First-principles data

At the DFT-r2SCAN level, rhombohedral Ga4AlN3Sb2 (R3m) shows a lowest Γ-point phonon frequency excluding acoustic modes (imaginary reported as negative) of -29.24 cm-1.
According to mBEEF, tetragonal SrMgPdGe2 (I-4m2) has an E_form of -0.64 eV per atom.
At the DFT-HSE06 level, orthorhombic LaAgO3 (Ama2) shows a calculated electronic band gap of 2.84 eV.
At the DFT-PBEsol level, Al5As3Sb2 (R3m) shows a bulk modulus of 63 GPa.
At the DFT-r2SCAN level, tetragonal GaAlPSb (P-4m2) (under 6 GPa) (remark: without LO-TO splitting) shows a highest optical phonon frequency at Γ of 434 cm-1.
At the PET-MAD-S 1.6+D3(BJ) (machine-learned potential) level, monoclinic SnPtS2Se2 (C2/m) (+0.8% strain applied along the [001] axis) (remark: without LO-TO splitting) shows a highest optical phonon frequency at Γ of 321 cm-1.
According to DFT-r2SCAN, InGaAlSb3 (Cc) has an average electron effective mass of 0.05 mₑ.
According to DFT-HSE06, tetragonal Cd5S3Te2 (I-4m2) (uniaxially strained by -2.25% along [001], zero transverse strain) has a lowest Γ-point phonon frequency excluding acoustic modes (imaginary reported as negative) of 28.96 cm-1.
According to SevenNet-l3i5 (machine-learned potential), tetragonal YAuInAl4 (P4/mmm) has a c44 of 17.62 GPa, a Poisson's ratio (Hill) of 0.373, a polycrystalline P-wave velocity of 4.237 km/s, a transverse sound velocity vt of the polycrystalline aggregate of 1.904 km/s and a θD from elastic constants of 234.9 K.
At the DFT-PBEsol level, rhombohedral Nb3Mo3SnGe (R3) shows a phonon contribution to the basal-plane electrical resistivity at 300 K of 52.45 μΩ·cm, a phonon-limited electrical resistivity ρc at 300 K of 50.03 μΩ·cm, a total EPC strength λ of 0.412 and an electronic mean free path ℓ at 300 K of 4.186 nm.
At the rVV10 level, Mo2Se3Te (P-6m2) shows an E_form of -0.47 eV per atom.
According to DFT-PBEsol, Mg2GaAsN4 (Pmn21) has a static k value of 9.3.